First-principles data

GaAl7N8 (Pmm2) | PBE | calculated width of the largest electronic gap close to EF: 3.205 eV | calculated ε(lowest unoccupied) − ε(highest occupied): 3.205 eV
HfSn3O8 (Pmmm), neutral tin vacancy (V_{Sn}) (site 3 of 3), simulation box of 24 atoms | PBEsol | calculated width of the largest electronic gap close to EF: 1.819 eV | calculated ε(lowest unoccupied) − ε(highest occupied): 0.000 eV
3R-CuAlO2, neutral copper antisite on the aluminum site (Cu_{Al}), 28-atom simulation cell, +0.8% equibiaxial strain parallel to (0001) | PBEsol | calculated width of the largest electronic gap close to EF: 1.683 eV | calculated ε(lowest unoccupied) − ε(highest occupied): 0.170 eV
SnSi2 (Cm) | PBE0 | calculated width of the largest electronic gap close to EF: 1.453 eV | calculated ε(lowest unoccupied) − ε(highest occupied): 1.453 eV
Mo3S4Se2, As substituting for S (site 4 of 4) in a sheet, 1 in 12 | LDA | calculated width of the largest electronic gap close to EF: 1.718 eV | calculated ε(lowest unoccupied) − ε(highest occupied): 0.000 eV
SbInSeTe2, neutral tellurium antisite on the selenium site (Te_{Se}) in a sheet, simulation box of 35 atoms | HSE06 | calculated width of the largest electronic gap close to EF: 1.012 eV | calculated ε(lowest unoccupied) − ε(highest occupied): 1.012 eV
Al3GaAs4 (P-43m), neutral gallium interstitial (Ga_{i}), simulation box of 32 atoms | PBE+D3 (remark: doubtful) | calculated width of the largest electronic gap close to EF: 0.765 eV [measured: undoped Ga0.25Al0.75As (alloy, F-43m): band gap 2.0 eV (300 K, indirect, Schottky barrier photoresponse)]
defect chalcopyrite CdAl2Te4 (I-4), neutral Te-on-Al antisite (site 1 of 2), 35-atom cell | PBE | calculated width of the largest electronic gap close to EF: 0.540 eV | calculated ε(lowest unoccupied) − ε(highest occupied): 0.171 eV